Calculated properties

Crystal  Symmetry  System  Functional  Computed E_g [eV]
Ga2ZnCo9  P4/mmm  under biaxial strain of -4.5% in the (001) plane, other dimensions fixed  r2SCAN  0.00
InPO  C2/m  -  HSE06+D3(BJ)  1.16
SrGe2Se3  Immm  -  LDA (VWN)  0.90
Cu4MnSi2S7  C2  -  PBE0-1/3  4.01